Mo2GeSi3(110) surface in P4mm, #99 (film thickness 4.6 Å) was studied in r2SCAN, where its work function equals 4.2 eV.
V3B4(010) surface in Immm, #71 (film thickness 4.5 Å) was studied in HSE06, where its calculated band gap equals 0.0 eV.